DFT results

PBE predicts that rhombohedral PbFe2HfO6 (R3) has a volume of 12 Å3/atom.

PBE gives trigonal MoRu3 (P3m1) (ε_[0001] = +3%, uniaxial) a volume of 15 Å3/atom.